amorphous WO3 with 4.1 OH per nm² (a model of tungsten's native oxide) versus amorphous SiO2 with 4.1 OH per nm², initial uptake of MoCl5 after the inhibitor (dimethylamino)trimethylsilane (100 Pa; a layer with a one-molecule gap in each cell wherever it stays), precursor at 10 Pa by transition-state theory on optB88-vdW//r2SCAN+rVV10 (no better than guessing on published processes) (remark: r2SCAN+rVV10 missed its lab check on sticking probabilities; first steps on ideal surfaces, not a film's selectivity; one patch of a glass that a learned potential made; the limits are for a further step that takes 1 s or no time; the slab has a lower form; this approach missed its lab check on selectivity; uptake on oxidised W is rough) => lower limit of log10 of the uptake rate on oxidised W over that on SiO2 at 250 °C -2.5, upper limit of log10 of the uptake rate on oxidised W over that on SiO2 at 250 °C 5.6